Computed values

[LAK on r2SCAN geometries] amorphous oxide with a metal composition of In:Ga:Zn = 1:1:2, O atom (bonded to 2 In and 2 Zn; 3.20 Å from the defect) at interstitial H (charge +1; as a hydroxyl; nearest metals Zn at 2.2 Å, Zn at 2.5 Å, In at 2.6 Å, In at 2.8 Å and In at 2.8 Å) (remark: such values missed their lab check; a learned potential made the glass): quadrupole coupling C_Q of ¹⁷O = -2.41 MHz
[r2SCAN on HSE06 geometries] hexagonal La₂O₃, hydrogen interstitial adjacent to the hydrogen interstitial, charge state -1, total spin 1/2, approximate point group C2 (remark: this charge is never the stable one): net spin on all the H atoms = 0.62 electrons, net spin on all the La atoms = 0.00 electrons, net spin on all the O atoms = 0.37 electrons